Computed values

BaSi₄O₉ (C2) was studied in SCAN+rVV10, where its atomic volume equals 11 Å³/atom.
Within HSE06, Mn₅Pb₂Al (I4/mmm) (remark: doubtful: it relaxed to a cell whose proportions differ from the given one's by over 8%) is found to have a formation energy from the elements of 0.1 eV per atom.
Al6Se5S (P3m1) (-1.5% biaxial strain in the (0001) plane) was studied in PBEsol+D3, where its electron band mass equals 0.53 m_0.
Within r²SCAN, RbKMnF6 (F-43m) (spins up-up-down-down) is found to have a largest local magnetic moment (spin contribution) of 2.780 μB and an energy relative to the ferromagnetically initialized state of -0.377 meV per Mn atom.
Within MACE-MPA-0 (machine-learned potential), LaNiSn (P-62m) is found to have a formation energy from the elements of -0.6 eV per atom.
Ti₂TaMoCu₂ (P4mm) was studied in r²SCAN, where its calculated E_gap equals 0.0 eV.
V3PO7 (R3m) (spins up-up-down) was studied in PBEsol, where its magnetic moment equals 0.2 μB per atom.
Within HISS, CoIn₆ (P4/mmm) (under uniaxial strain of +2% in the [100] direction) is found to have a calculated E_gap of 0.0 eV.